Computed values

Formula, Space group, System, Method, Remark, Result
non-crystalline In-Zn oxide of metal composition In:Zn = 1:3, -, "In atom (bonded to 5 O; 3.88 Å from the defect) at an O vacancy with one H 4.1 Å away (charge -1; as H on metal; the missing O was bonded to 1 In and 3 Zn; the metals nearest to the vacant site are In at 1.4 Å, Zn at 1.8 Å, Zn at 2.1 Å, Zn at 2.7 Å and Zn at 3.3 Å)", r²SCAN, "not checked against measurements; a learned potential made the glass; it may ionize in a larger cell; metals trap two of the electrons, and in HSE06 such forms are almost never as stable as charge +1; without the cell's charged background, about 0.2 eV higher per unit of positive charge; with the core hole its sign may differ", initial-state ΔBE(In 1s) vs. the In mean in the defect-free film 0.32 eV; defect-induced initial-state shift in the In 1s binding energy of the same atom 0.03 eV
amorphous ZrO2 film on amorphous Al2O3, -, Zr atom (bonded to 6 O at 2.00 to 2.40 Å and 1 Al at 3.20 Å; 2.0 Å from the defect's centre; 0.4 Å into the amorphous ZrO2 from the interface) at an O vacancy (charge +1; spin moment 1 μB; 0.5 Å into the amorphous Al2O3 from the interface) in a stack, PBEsol ΔSCF on HSE06 geometries, atoms' shifts narrowly missed their lab check; one small model of the interface, "initial-state (IS) core-level shift ΔE_IS of Zr 3d, with the mean binding energy inside the defect-free amorphous ZrO2 taken as zero 0.46 eV; Zr 3d final-state shift, referenced to the mean peak position in the interior of the pristine amorphous ZrO2 -0.30 eV"
cubic BN (F-43m) containing 1.3×10²¹ cm⁻³ substitutional O on N sites (1.56% site fraction), -, "periodic charge-neutral doping, pristine r2SCAN lattice constants, SOC not included", LAK on r2SCAN geometries, "the same calculation in HSE06 missed its lab check; the mass is rough, as the band is strongly mixed", electron conductivity effective mass 0.438 mₑ; bare free-carrier plasmon energy 2.04 eV
RhSi, Pnma, "Ar interstitial (Ar_i), minimum-energy configuration, Ar dissolved from the elemental gas", r2SCAN+rVV10 on rescaled r2SCAN geometries, "not checked against measurements; the small cell strains the interstitial, raising its energy", solution energy E_sol excluding zero-point energy 9.15 eV; dissolution energy with r2SCAN zero-point correction 9.20 eV
hydroxylated h-La2O3(0001) slab carrying 10.0 OH groups per nm², -, "band of the bend of OH bonded to three La (mixed with the bend of OH bonded to Hf and La; the 2nd highest in wavenumber of 4 such; one mode per cell) at the reacting site after the step O-H* + O-HfCl3* → (O)2HfCl2* + HCl (earlier: HfCl4 binds at O-H and loses Cl as HCl), lateral cell size 1.2 nm²", r2SCAN+rVV10, such values missed their lab check in r2SCAN+rVV10; one of several forms of this termination; the product may have lower forms, harmonic frequency 736 cm⁻¹; ν̃_harm with H replaced by ²H 547 cm⁻¹
added Co atom in a-WO3, -, E_F = E_g/2 above the VBM, r²SCAN, not checked against measurements; a learned potential made the glass, thermodynamically stable charge state 2 e
ZrSiO4, I41/amd, "N on O's site, net spin 1 μB at charge 0 and 0 μB at charge -1", r²SCAN, such values missed their lab check, "Franck–Condon relaxation energy in charge state 0 after a vertical transition from charge state -1 1.11 eV; electron–phonon coupling strength (Huang–Rhys factor) in charge state 0, from the geometry of charge state -1 23; effective phonon frequency ħΩ for charge state 0 in the 0/-1 configuration coordinate diagram 41 meV; Franck–Condon relaxation energy in charge state -1 after a vertical transition from charge state 0 1.15 eV; electron–phonon coupling strength (Huang–Rhys factor) in charge state -1, from the geometry of charge state 0 22; effective phonon frequency ħΩ for charge state -1 in the 0/-1 configuration coordinate diagram 44 meV"
MoSi2, I4/mmm, "neutral Mo vacancy, removed Mo referred to the pure element", PBEsol on rescaled r2SCAN geometries, not checked against measurements; vacancy energies converge slowly with the cell's size in this crystal, formation energy 3.86 eV
CH3O* on Al-terminated Ni2Al3(10-11), -, -, RPBE//rev-vdW-DF2, the same calculation in rev-vdW-DF2 missed its lab check, "formation energy taking CH4(g), H2O(g) and H2(g) as reference states -0.22 eV"
Sn on Ga's site with added H near the interface of amorphous HfO2 on amorphous InGaZnO4, -, 1.2 Å into the amorphous InGaZnO4 from interface 1, r²SCAN, one site in one model; includes a wider rearrangement of the stack; not checked against measurements, "H binding energy at fixed charge state q = 0 (free-atom reference, positive = bound) 3.70 eV"
InAl7N8, Cm, "Pt interstitial (Pt_i), chemically ordered alloy", DD-RSH-CAM, "a lower state may be missing; spin-orbit coupling matters here, and is left out; less sure for a partly filled d or f shell; a charge may not be stable; this method missed its lab check", charge-state transition level (+4/+3) referenced to the VBM 0.97 eV; charge-state transition level (+4/+3) under the CBM 4.25 eV; charge-state transition level (+3/+2) referenced to the VBM 1.11 eV; charge-state transition level (+3/+2) under the CBM 4.11 eV; charge-state transition level (+2/+1) referenced to the VBM 1.26 eV; charge-state transition level (+2/+1) under the CBM 3.96 eV
beta-Ga2O3, -, "S substitutional on O (S_O), O site of threefold coordination with two octahedrally coordinated Ga neighbors, +2 charge state, S displaced off the site, without free-carrier scattering, defect density 1×10^20 cm^-3, orientation-averaged", r2SCAN + T-matrix and Boltzmann transport, this method missed its lab check on dopants that give free carriers; the defect's scattering is probably a little low, lattice contribution to thermal conductivity at room temperature including boundary scattering with L_b = 20 nm 5.04 W m⁻¹ K⁻¹; lattice contribution to thermal conductivity at room temperature including boundary scattering with L_b = 100 nm 7.82 W m⁻¹ K⁻¹; lattice contribution to thermal conductivity at room temperature including boundary scattering with L_b = 1000 nm 11.8 W m⁻¹ K⁻¹